Simulation summary

r2SCAN+rVV10 gives the reaction P=O + HF → P(F)-OH of one molecule with one P=O bond in B/P co-doped amorphous silica (3 B and 2 P per 14 Si, Si28B6P4O75 supercell) (at one 1.45 Å bond picked as typical, with the attacked P bonded to O at 1.45, O at 1.57, O at 1.57 and O at 1.58 Å, and the double bond's O to P at 1.45 Å, the 1st of 2 such) (remark: the glass is a bond-switching model) a zero-point contribution to the precursor-state energy (referenced to the gas-phase molecule and pristine glass) of 0.08 eV, a ZPE correction to the TS energy (relative to the gas-phase molecule and the empty glass) of 0.04 eV and a ZPVE contribution to the reaction energy ΔEr (w.r.t. the gas-phase reactant and guest-free glass) of 0.13 eV.